Ba2FeNbO6 (space group #225), V_Fe (q = 0) center, 40-atom host supercell by HSE06 (remark: not the ground state; doubtful: the moment doesn't fit the electron count, so bands are partly filled on this k-mesh) => computed widest gap near the Fermi level 1.595 eV, computed gap between filled and empty levels 0.000 eV, net spin moment of the cell 14.25 μB, largest spin moment on one atom 4.024 μB